Relaxed structures from a DFT study of the aqueous cleavage of the Ti-O bond of Ti(OH)3-OTi(OH)3 (a cluster model of TiO2) by HF2⁻; 6 further explicit waters

They can include metastable forms and fragments. Learned potentials proposed many of the starting structures.

The reactants' complex (2 F, 19 H, 13 O and 2 Ti atoms, charge -1, singlet), relaxed in B3LYP-D4 in a continuum of water:
36
pbc="F F F"
O 0.809 -2.537 -1.712
Ti 1.131 -1.779 -0.116
O 2.283 -0.386 -0.265
O 1.853 -2.976 1.085
O -0.448 -1.098 0.502
Ti -1.112 -0.102 1.888
O -0.838 -0.955 3.458
O -2.879 0.216 1.607
O -0.187 1.479 1.922
F 0.724 0.715 -4.066
F -0.373 -1.275 -3.675
O 1.772 -1.651 3.576
O -2.214 -0.893 -1.734
O 2.477 0.737 2.315
O -2.995 1.505 -0.842
O 1.559 1.737 -1.676
O -0.652 2.826 -0.395
H 0.388 -2.093 -2.499
H 2.037 0.426 -0.807
H 1.716 -3.935 1.033
H 0.1 -1.27 3.614
H -3.109 0.721 0.789
H -0.298 2.077 1.137
H 0.22 -0.201 -3.896
H 1.823 -2.243 2.794
H 2.096 -0.787 3.221
H -1.643 -1.042 -0.952
H -1.602 -0.991 -2.498
H 2.581 0.345 1.421
H 1.573 1.121 2.267
H -2.755 0.664 -1.321
H -3.753 1.883 -1.313
H 0.76 2.135 -1.258
H 1.255 1.403 -2.548
H -0.764 3.787 -0.436
H -1.535 2.436 -0.622

The products' complex (2 F, 19 H, 13 O and 2 Ti atoms, charge -1, singlet), relaxed in B3LYP-D4 in a continuum of water:
36
pbc="F F F"
O -1.62 -0.059 1.275
Ti -0.959 -1.683 0.491
O -0.67 -2.747 1.757
O -2.221 -2.301 -0.751
O 0.614 -1.326 -0.446
Ti 0.795 2.167 -1.224
O 0.766 3.81 -1.267
O 0.265 1.739 0.743
O -1.164 1.661 -1.628
F 2.554 1.714 -0.696
F 1.14 1.578 -2.98
O 3.17 -0.634 0.419
O -3.168 1.822 0.11
O 1.92 0.672 2.526
O 0.864 -1.164 -3.144
O 0.373 -1.231 3.816
O -1.835 -0.572 -2.875
H -1.704 -0.048 2.241
H -1.907 1.844 -0.986
H -2.693 -3.146 -0.718
H 1.369 0.006 3.005
H 0.958 1.414 1.396
H -1.408 0.804 -2.101
H 0.818 -1.282 -2.16
H 4.039 -1.017 0.228
H 3.115 0.204 -0.092
H -3.171 2.605 0.681
H -2.721 1.114 0.641
H -0.93 -0.866 -3.133
H 2.495 0.137 1.938
H -0.504 1.12 0.899
H 1.081 -0.216 -3.24
H 0.897 -1.79 4.408
H 0.022 -1.843 3.122
H 1.52 -1.265 -0.074
H -2.1 -1.222 -2.182

An intermediate (2 F, 19 H, 13 O and 2 Ti atoms, charge -1, singlet), relaxed in B3LYP-D4 in a continuum of water:
36
pbc="F F F"
O 2.989 0.105 -0.212
Ti 1.479 1.121 -0.35
O 1.249 2.069 1.173
O 1.545 2.262 -1.82
O 0.106 0.006 -0.606
Ti -1.638 -0.508 -0.09
O -0.858 -1.96 1.154
O -2.346 0.553 -1.794
O -2.254 0.533 1.061
F 0.709 -1.278 2.969
F -2.815 -1.822 -0.695
O 0.764 -1.978 -2.475
O -1.954 3.258 0.614
O 0.812 -3.547 -0.254
O -1.203 2.897 -2.01
O 2.638 -2.08 1.354
O -0.362 1.095 3.067
H 2.934 -0.714 0.358
H 0.66 1.765 1.925
H 2.127 3.039 -1.835
H -0.331 -2.641 0.655
H -0.229 2.757 -2.009
H -0.246 -1.661 1.919
H -1.426 3.155 -1.082
H 1.643 -1.811 -2.847
H 0.575 -1.193 -1.912
H -2.828 3.668 0.701
H -2.1 2.303 0.815
H 0.697 -4.495 -0.417
H 0.828 -3.106 -1.142
H -2.314 0.065 -2.632
H -1.892 1.443 -1.956
H 2.122 -2.689 0.784
H 1.967 -1.755 2.011
H 0.069 0.199 3.118
H -1.12 0.945 2.461

An intermediate (2 F, 19 H, 13 O and 2 Ti atoms, charge -1, singlet), relaxed in B3LYP-D4 in a continuum of water:
36
pbc="F F F"
O 1.903 -2.852 0.215
Ti 0.682 -1.632 0.913
O -0.927 -2.495 1.166
O 1.194 -1.018 2.539
O 0.522 -0.322 -0.277
Ti -0.504 0.231 -1.817
O -0.869 2.048 -0.791
O 1.093 1.672 2.802
O -2.045 -0.407 -1.664
F -0.373 1.428 -3.262
F 0.393 -1.053 -2.904
O 1.138 3.886 -1.076
O 0.616 -3.631 -2.172
O -1.996 -3.19 -1.24
O 2.302 1.773 0.391
O -2.816 -0.429 1.079
O -1.501 1.887 1.77
H 2.31 -3.529 0.779
H -1.362 -2.856 0.347
H 1.205 -0.05 2.755
H -1.076 2.014 0.191
H 1.612 1.854 1.973
H -0.192 2.756 -0.918
H 1.989 2.544 -0.128
H 1.424 4.081 -1.983
H 1.024 4.751 -0.651
H 1.119 -3.514 -1.337
H 0.592 -2.721 -2.541
H -1.125 -3.448 -1.623
H -2.081 -2.235 -1.465
H 1.498 2.198 3.507
H 1.733 1.029 0.091
H -2.673 -0.345 0.11
H -2.218 -1.175 1.308
H -1.94 1.005 1.678
H -0.65 1.744 2.239

An intermediate (2 F, 19 H, 13 O and 2 Ti atoms, charge -1, singlet), relaxed in B3LYP-D4 in a continuum of water:
36
pbc="F F F"
O -2.396 1.538 0.728
Ti -1.676 -0.146 1.101
O -0.249 0.689 2.573
O -2.629 -1.233 -0.098
O -0.18 0.044 -0.064
Ti 1.179 0.204 -1.176
O 0.396 -3.37 -0.219
O 2.414 1.104 -0.025
O 2.15 -1.461 -0.933
F 0.707 1.876 -2.011
F 0.451 -0.641 -2.732
O -0.743 3.46 -0.33
O -2.749 -0.441 2.606
O -1.436 -2.535 -2.173
O 3.115 0.64 -2.822
O -0.644 -1.997 1.8
O 1.113 2.751 1.636
H -3.128 1.877 1.266
H -0.284 -3.245 -0.921
H -3.43 -1.672 0.228
H 2.865 -1.413 -0.283
H 1.104 -2.72 -0.482
H 2.796 1.304 -3.453
H 3.278 -0.15 -3.36
H -1.396 2.807 0.022
H -0.241 2.95 -1.003
H -2.549 -1.104 3.282
H 0.267 1.495 2.259
H -0.673 0.943 3.407
H -0.784 -1.869 -2.478
H 3.282 1.35 -0.378
H -1.934 -2.064 -1.461
H 0.092 -1.779 2.393
H -0.243 -2.539 1.052
H 1.693 2.204 1.041
H 0.461 3.143 1.008

An intermediate (2 F, 19 H, 13 O and 2 Ti atoms, charge -1, singlet), relaxed in B3LYP-D4 in a continuum of water:
36
pbc="F F F"
O 3.434 -0.352 0.847
Ti 0.401 -0.405 -1.562
O -0.683 -0.369 -3.065
O 0.585 -2.318 -1.346
O -0.421 -0.211 -0.029
Ti -0.607 -0.333 1.901
O -2.165 -1.772 1.445
O 0.834 -2.422 1.378
O -1.618 0.956 2.233
F -0.563 -1.239 3.558
F 1.121 0.468 2.184
O 0.526 1.771 -1.797
O 1.442 2.67 0.614
O -1.953 2.799 -1.559
O -1.274 3.353 1.008
O -1.85 -3.256 -0.725
O 2.293 -0.23 -1.679
H 2.664 -0.126 1.403
H -1.608 -0.66 -3.024
H -0.931 -3.003 -1.013
H -2.362 -2.367 2.185
H 0.373 -3.207 1.708
H -2.049 -2.357 0.636
H -1.468 2.504 1.482
H 0.951 2.156 -0.989
H -0.385 2.17 -1.817
H 2.282 3.123 0.776
H 1.427 1.896 1.22
H -2.132 3.627 -2.029
H -1.793 3.063 -0.613
H 0.818 -2.508 0.394
H -0.302 3.317 0.889
H -1.804 -4.201 -0.515
H 1.129 -2.807 -1.982
H 3.066 -0.332 -0.067
H 2.624 0.601 -2.053

An intermediate (2 F, 19 H, 13 O and 2 Ti atoms, charge -1, singlet), relaxed in B3LYP-D4 in a continuum of water:
36
pbc="F F F"
O -0.017 -0.798 -2.994
Ti 1.503 0.143 -2.346
O 2.477 1.396 -3.319
O 2.653 -1.271 -2.602
O 1.578 0.322 -0.57
Ti 1.193 -0.089 1.229
O -0.74 -0.776 0.597
O 0.185 -0.09 3.188
O 1.844 -1.614 1.443
F -1.893 1.222 -0.606
F 2.461 1.036 2.018
O -3.661 1.295 1.347
O -0.075 2.11 1.137
O -0.077 1.806 -2.35
O -1.819 1.662 3.296
O 2.265 -3.2 -0.653
O -0.458 -2.782 -1.174
H -0.834 -0.296 -3.134
H 2.119 2.262 -3.566
H 2.63 -2.015 -1.955
H -1.239 -0.078 0.089
H -0.115 -0.974 3.452
H -0.663 -1.562 -0.015
H -2.197 2.037 4.106
H -3.052 1.259 0.563
H -4.096 0.429 1.37
H -0.578 2.232 1.965
H -0.774 1.939 0.464
H -0.817 1.601 -1.707
H 0.284 2.658 -2.061
H -0.602 0.512 3.298
H -2.574 1.508 2.666
H 2.191 -2.664 0.185
H 2.788 -3.985 -0.433
H 0.455 -3.104 -1.012
H -0.346 -2.133 -1.914

The products' complex (2 F, 19 H, 13 O and 2 Ti atoms, charge -1, singlet), relaxed in B3LYP-D4 in a continuum of water:
36
pbc="F F F"
O -0.464 0.55 1.71
Ti -1.305 -1.047 0.546
O -2.244 -2.684 0.405
O -2.604 0.167 -0.182
O -0.197 -1.069 -0.71
Ti 2.192 1.917 -0.751
O 3.073 3.299 -0.988
O 0.769 2.413 0.476
O 0.651 1.986 -2.196
F 3.097 0.963 0.635
F 2.881 0.627 -1.992
O 2.372 -1.949 -1.185
O -0.046 -2.076 2.025
O 0.043 -0.395 -3.293
O 2.388 -1.019 2.3
O -1.861 2.423 -1.401
O -2.72 -0.844 2.624
H 0.01 1.315 1.219
H -0.266 2.218 -1.868
H -3.402 0.322 0.345
H -0.113 -0.721 -2.367
H -1.098 0.951 2.323
H 0.519 1.146 -2.713
H 3.076 -1.692 2.189
H 1.438 -1.741 -0.954
H -1.992 -3.284 -0.313
H 0.07 -3.018 1.828
H 0.873 -1.69 2.114
H -2.36 -1.42 3.318
H -0.837 -0.342 -3.695
H 0.947 3.164 1.061
H 2.624 -0.305 1.662
H -2.436 2.514 -2.175
H -2.159 1.579 -0.953
H 2.696 -1.085 -1.513
H -3.617 -1.179 2.469

The reactants' complex (2 F, 19 H, 13 O and 2 Ti atoms, charge -1, singlet), relaxed in B3LYP-D4 in a continuum of water:
36
pbc="F F F"
O -0.201 2.24 -1.576
Ti -1.325 1.184 -0.669
O -1.911 -0.012 -2.279
O -0.742 2.002 1.193
O -0.145 -0.194 -0.273
Ti 0.44 -1.848 -0.056
O -0.814 -2.175 1.342
O -0.104 -3.078 -1.3
O 2.023 -2.094 0.933
F 2.216 1.421 -1.517
F -0.249 -1.469 -3.383
O -2.637 -0.151 0.673
O -0.485 0.063 3.042
O 2.256 0.087 2.651
O 1.84 -1.179 -1.757
O 1.941 2.238 0.913
O -2.905 2.148 -0.809
H 0.769 1.948 -1.623
H -2.465 0.407 -2.954
H -0.757 1.301 1.911
H -0.985 -3.074 1.662
H -0.258 -2.667 -2.192
H 2.846 -2.286 0.457
H -1.212 -0.608 -2.761
H -2.165 -0.983 0.915
H -3.5 -0.413 0.319
H -0.686 -0.767 2.557
H 0.504 0.09 3.031
H 2.249 -0.695 2.051
H 2.238 0.863 2.045
H 1.21 -1.222 -2.519
H 2.025 -0.204 -1.643
H 0.226 2.229 1.119
H 2.123 1.941 -0.028
H -3.791 1.897 -0.511
H 2.434 3.062 1.039

The reactants' complex (2 F, 19 H, 13 O and 2 Ti atoms, charge -1, singlet), relaxed in B3LYP-D4 in a continuum of water:
36
pbc="F F F"
O -0.522 2.239 1.256
Ti -0.749 1.115 -0.251
O -1.739 2.885 -1.173
O -2.447 0.368 0.127
O 0.132 -0.278 0.274
Ti 0.485 -2.18 0.506
O 2.364 -1.961 0.429
O 0.312 -3.88 1.268
O 0.299 -2.655 -1.222
F 0.896 -1.052 -3.132
F -1.633 2.472 -3.614
O 2.739 -0.006 -1.586
O -0.854 0.524 -2.241
O 1.118 2.035 -1.02
O 0.311 0.986 3.456
O -1.697 -2.061 0.96
O 0.684 -1.531 2.65
H -0.19 -4.069 2.074
H 1.788 1.31 -1.214
H -3.266 0.879 0.056
H 2.781 -1.732 1.275
H -2.239 -2.796 0.638
H 0.521 -2.057 -2
H -1.737 2.848 -2.196
H 2.696 -0.635 -0.829
H 2.118 -0.411 -2.249
H -0.144 -0.081 -2.633
H -1.117 1.23 -2.918
H 1.532 2.606 -0.354
H -0.893 3.131 1.306
H 0.016 1.517 2.664
H 1.153 1.381 3.73
H -1.374 3.747 -0.923
H -2.128 -1.219 0.646
H 0.247 -2.084 3.313
H 0.537 -0.583 2.93
